When TiTa5Mn6 (Cmmm) is calculated with r2SCAN, the ⟨V_Bader⟩(Ti) is 9.6 Å3, the ⟨V_Bader⟩(Ta) is 14.7 Å3 and the ⟨V_Bader⟩(Mn) is 14.1 Å3.
We ran r2SCAN+rVV10 on RbYSnS3 (Pnma) and found that its ⟨V_Bader⟩(Rb) is 29.2 Å3, its ⟨V_Bader⟩(Y) is 14.5 Å3, its ⟨V_Bader⟩(Sn) is 24.3 Å3 and its ⟨V_Bader⟩(S) is 35.3 Å3.